DFT results

When the (100) surface of DyNi2P2 in I4/mmm (3.8 Å film) is calculated with r²SCAN (remark: doubtful: the cell isn't fully relaxed), the work function is 3.77 eV.

When the point defect Sn<sub>Sr</sub><sup>0</sup> in Sr<sub>2</sub>Ni<sub>4</sub>SnSb<sub>3</sub> in P-4m2, #115 (30-atom supercell) is calculated with r²SCAN, the average DOS within approximately ±0.4 eV of the Fermi level is 0.535 states/eV per atom.

We ran rev-vdW-DF2 on WC-type RuB and found that its average DOS within approximately ±0.4 eV of the Fermi level is 0.312 states/eV per atom.

We ran SevenNet-l3i5 (machine-learned potential) on Ti<sub>3</sub>Mo<sub>5</sub> in C2/m, #12 and found that its heat of formation is -0.19 eV/atom.

We ran r²SCAN on the (110) facet of IrNi<sub>3</sub> in P4/mmm, #123 (film 5.5 angstroms in thickness) and found that its surface energy γ is 2.60 J/m².

When Co substituting for Rh (site 1 of 2) in Ti6Rh7Al16 in Fm-3m (1 in 7) is calculated with MACE-MPA-0 (machine-learned potential), the substitution energy is 0.80 eV.

We ran BEEF-vdW on the point defect In<sub>Mg</sub> in Ca<sub>4</sub>MgAg<sub>5</sub> in P4/mmm, #123 (substitution level 1/4) (remark: doubtful: it includes the strain energy of another functional's geometry) and found that its substitution energy is 0.16 eV.

We ran r2SCAN+D4 on Cs<sub>2</sub>TeCl<sub>4</sub>Br<sub>2</sub> in I4/mmm, #139 and found that its m<sub>e</sub>* is 0.56 m₀.

When the point defect Mn<sub>Ti</sub> in ZrTi<sub>2</sub>V<sub>3</sub>C<sub>6</sub> in C2/m, #12 (substitution level 1/4) is calculated with PBEsol+DMFT, the largest lasting magnetic moment of any d shell in the paramagnetic regime is 1.827 μ_B and the largest unscreened (instantaneous) d-shell local moment is 2.497 μ_B.

We ran LDA on the point defect Sb<sub>Se</sub> (site 2 of 6) in BiAs<sub>3</sub>Se<sub>6</sub> in P2<sub>1</sub>/m, #11 (substitution level 1/24) (remark: doubtful: it includes the strain energy of another functional's geometry) and found that its substitution energy is 1.23 eV.

We ran PBEsol on FeNi<sub>5</sub>As in P4/mmm, #123 and found that its volume per atom is 11.7 Å3/atom.

When CuAuAgIn<sub>2</sub>Sn in Pmm2, #25 is calculated with r²SCAN, the volume per atom is 21.6 Å3/atom.